Calculated properties

HSE06-D3(BJ)//r2SCAN+rVV10 predicts that the reaction H* + H* → H2(g) (recombinative desorption) at the two atoms of one dimer (Ge-H and Ge-H) on H-passivated Ge0.875Sn0.125(001)-(2×1) strained to the Ge lattice constant (−1.9%) (2.56 nm² surface cell) (remark: r2SCAN+rVV10 missed its lab check on barriers; one random arrangement of the alloy) has an activation barrier of 2.11 eV and a reverse activation energy from the adsorbed products of 0.91 eV.
HSE06-D3(BJ)//r2SCAN+rVV10 predicts that the reaction C2H3O2* + H* → AcOH at a full inhibitor layer of acetic acid (bound by AcOH + OH* → C2H3O2* + H2O; 5.4 per nm²) on amorphous Al2O3 surface with an OH density of 7.2 nm⁻² (1.11 nm² supercell) (remark: r2SCAN+rVV10 missed its lab check on layers' densities and losses; an unconfirmed saddle; one patch of a glass that a learned potential made; the slab has a lower form) has an activation energy of 1.77 eV.
optB88-vdW//r2SCAN+rVV10 predicts that the reaction MoCp2H2 → MoH2(C5H5)* + C5H5* (MoCp2H2 = bis(cyclopentadienyl)dihydridomolybdenum) at a full inhibitor layer of bis(dimethylamino)dimethylsilane (bound by SiMe2(NMe2)2 → SiC4H12N* + C2H6N*; 1.1 per nm²) on clean TiN (100) facet (1.78 nm² supercell) (remark: not checked against measurements; its electronic state is in doubt) has a transition-state energy relative to the adsorbed state of 2.34 eV.
optB88-vdW//r2SCAN+rVV10 gives the reaction AsH3 → AsH2* + H* on bare (100)-oriented Si0.5Ge0.5 surface reconstructed into a p(2×2) pattern of tilted dimers (1.22 nm² supercell) (remark: r2SCAN+rVV10 missed its lab check on barriers; a lower path may exist; one random arrangement of the alloy) a transition-state energy relative to the adsorbed state of 0.34 eV and an ETS − E(separated reactants) of -0.45 eV.
RPBE//r2SCAN+rVV10 gives the reaction SiH3CH3(g) → SiH3* + CH3* (dissociative adsorption) at the two atoms of one dimer (bare Ge and bare Ge) on Ge(001)-(2×1) with all other surface sites capped by H (2.56 nm² surface cell) (remark: r2SCAN+rVV10 missed its lab check on barriers) a forward reaction barrier from the adsorbed state of 1.56 eV, a saddle-point energy relative to the separated reactants of 1.73 eV, a barrier for the reverse reaction of 2.51 eV and a maximum uphill energy along the reaction pathway, from any state to any later one of 1.73 eV.
r2SCAN on r2SCAN+rVV10 geometries gives the reaction B-N + HF → B-F + H-N of one molecule with one B-N bond in amorphous SiBCN containing 8 atomic percent hydrogen (modeled as Si28B24N54C8H10) (for a representative 1.46 Å bond between the B under attack (bound to 3 N) and the leaving-group N (bound to 1 B and 2 Si, at 81° and 83° to the bond)) (remark: barely checked against measurements; the glass is a bond-switching model; this glass's gap and easiest reactions may be those of defects; probably about 0.2 eV too low, to judge by coupled cluster on molecules; the highest of 2 saddles; next to no barrier is left with zero-point energy; a higher saddle may lie on the way) an activation barrier ΔE‡ referenced to the molecule's most stable precursor state at the bond of 0.03 eV.
RPBE//r2SCAN+rVV10 predicts that the reaction H2O(g) → OH* + H* (dissociative adsorption) at two neighbouring top atoms (bare Si and bare Si) on Si(111) surface with its remaining dangling bonds terminated by H (1.15 nm² surface cell) (remark: r2SCAN+rVV10 missed its lab check on barriers; a lower path may exist) has a forward reaction barrier from the adsorbed state of 0.07 eV, a saddle-point energy relative to the separated reactants of -0.43 eV and a barrier for the reverse reaction of 2.06 eV.
ωB97M-V//r2SCAN+rVV10 gives the reaction O-H* + Hf(NEtMe)4 → O-Hf(NEtMe)3* + HNEtMe (Hf(NEtMe)4 = tetrakis(ethylmethylamido)hafnium) at a full inhibitor layer of trimethoxy(propyl)silane (bound by Si(nPr)(OMe)3 + H* → SiC5H13O2* + CH4O; 2.8 per nm²), less one molecule per cell, on amorphous SiO2 surface with an OH density of 4.1 nm⁻² (1.45 nm² supercell) (remark: not checked against measurements; crowded by its periodic images; from a constrained structure, not a true saddle; one patch of a glass that a learned potential made; the slab has a lower form) a transition-state energy relative to the adsorbed state of 0.20 eV.
r2SCAN+rVV10 predicts that the reaction Ru(chd)(CO)3 → C9H7O3Ru* + H* (by C-H scission; Ru(chd)(CO)3 = tricarbonyl(1,3-cyclohexadiene)ruthenium) on bare Pt(111) slab (1.07 nm² supercell) (remark: this method missed its lab check on barriers; its electronic state is in doubt; the adsorbed molecule has a nearly broken bond) has a transition-state energy relative to the adsorbed state of 0.62 eV.
rev-vdW-DF2//r2SCAN+rVV10 predicts that the reaction Ru(tmm)(CO)2* + H2 → RuH(CO)2(tmm·H)* (and then RuC6H8O2 leaves to the gas) on amorphous Si3N4 with 4.3 NH2 and 4.3 NH per nm², carrying the product of Ru(tmm)(CO)3 → Ru(tmm)(CO)2* + CO (1.16 nm² cell) (remark: not checked against measurements; its edge-sharing tetrahedra may be unusually reactive; one patch of a glass that a learned potential made; the slab has a lower form) has a transition-state energy relative to the adsorbed state of 0.94 eV, an ETS − E(separated reactants) of 0.85 eV, a reaction energy with the products still adsorbed and the surface annealed, referenced to the separated reactants of -0.19 eV, a ΔE_rxn (separated reactants → separated products, surface annealed) of 0.35 eV and a desorption energy of the gaseous by-product of 0.54 eV.
RPBE//r2SCAN+rVV10 gives the reaction N (adatom) + P (top layer) → N (top layer) + P (adatom) (an adatom's exchange into the top layer) on clean GaP(110) (1.25 nm² cell) (remark: not checked against measurements) an activation energy from an intermediate of 1.25 eV and a backward barrier from an intermediate of 1.15 eV.
r2SCAN+rVV10 gives the etch step ClF3(g) → ClF2 (near the surface, with no covalent bond to it) + F (on 1 S), where the ClF2 is held as an anion (ClF3 breaking its Cl-F bond) on monolayer MoS2 (1.40 nm² surface cell) (remark: not checked against measurements) an intrinsic barrier from the adsorbed state of 0.39 eV, a transition-state energy vs. reactants at infinite separation of 0.03 eV, a reverse activation barrier, Ea,rev of 0.44 eV and an effective activation energy Ea,eff (largest uphill climb from any state to a later one) of 0.39 eV.
rev-vdW-DF2//r2SCAN+rVV10 gives the ligand transfer F* + Hacac → acac* + HF, which hands acac to the added Al atom (originally bonded to 5 F) on defective α-AlF3(01-12) surface with one AlF3 added as an ad-unit (1.92 nm² surface cell) (remark: r2SCAN+rVV10 missed its lab check on barriers; a higher saddle may lie on the way; a lower path may exist; the barrier may be largely the molecule's release from another site; the saddle may be that of another motion) an intrinsic barrier from the adsorbed state of 1.63 eV, a transition-state energy vs. reactants at infinite separation of -0.38 eV, a reverse activation energy from the adsorbed products of 0.88 eV and a highest overall barrier between any state and a later state, with the desorption step counted of 1.63 eV.
r2SCAN+rVV10 predicts that the reaction SiMe3(NMe2) → SiMe3* + NMe2* (dissociative adsorption) on adsorbate-free amorphous HfO2 (1.19 nm² supercell) (remark: this method missed its lab check on barriers; one patch of a glass that a learned potential made) has a barrier height ΔE‡ referenced to the adsorbed reactant state of 0.81 eV, a relative energy of the TS (separated reactants = 0) of -0.96 eV, an activation energy of the backward reaction of 1.43 eV and a maximum cumulative rise in energy from any state to a later one on the reaction profile, net of any dips of 0.81 eV.
r2SCAN+rVV10 predicts that the reaction O-Zr(NEtMe)3* + H2O → O-Zr(NEtMe)2(OH)* + HNEtMe (co-reactant's ligand exchange; following O-H* + Zr(NEtMe)4 → O-Zr(NEtMe)3* + HNEtMe; the grafted Zr is bonded to two O of the surface) on hydroxylated monoclinic ZrO2(-111), with 4.5 bridging OH per nm² (1.33 nm² cell) (remark: this method missed its lab check on barriers; the barrier may be largely the molecule's release from another site) has a forward reaction barrier from the adsorbed state of 0.99 eV, a saddle-point energy relative to the separated reactants of -0.22 eV and a reverse activation energy from the adsorbed products of 0.69 eV.
r2SCAN+rVV10 predicts that the reaction Si-O + NH3 → Si-NH2 + H-O of one molecule with one Si-O bond in x = 1.75 composition of a-SiOₓ modeled by Si40O70 (mean of representative bonds, n = 3) (remark: barely checked against measurements; the glass is a bond-switching model; probably about 0.2 eV too low, to judge by coupled cluster on molecules; at some sites the attacked bond doesn't fully break; at some sites it includes the molecule's move from another atom, where it may react more easily) has an activation barrier ΔE‡ referenced to the molecule's most stable precursor state at the bond of 2.26 eV.